Compound  Case  Method  Remark  Harmonic frequency [cm^-1]
clean 2×1-reconstructed Si(001) surface  gain peak (mostly the symmetric Si-H stretch of SiH2 bonded to two Ge) in the infrared difference spectrum (after less before, reacting groups only, field normal to the surface, 20 cm-1 line width) of the step SiH2(g) → SiH2* (at the two atoms of one dimer (bare Ge and bare Ge)), lateral cell size 2.4 nm²  r2SCAN+rVV10  the product may have lower forms  2206
(101)-oriented alpha-cristobalite SiO2 with 4.9 Q3 Si-OH surface sites per nm²  band of the antisymmetric N-C stretch of CH3 bonded to N (mixed with the rock of CH3 bonded to N; skeletal bend at HfH bonded to five C, N and O; one mode per cell) at the reacting site after the step O-Hf(C5H5)(NMe2)2* → O-HfH(C5H5)(NMe2)* + MeN=CH2 (earlier: HfCp(NMe2)3 binds at O-H and loses NMe2 as HNMe2), lateral cell size 1.6 nm²  PBEsol  such values missed their lab check in r2SCAN+rVV10; the product may have lower forms  1171